Si3Ge3N8 [R-3m] by revPBE -> conduction-band effective mass 0.33 m_0